GGA-PBEsol gives Fe3Co4Si2 [P-3m1] a formation energy per atom of -0.36 eV atom⁻¹.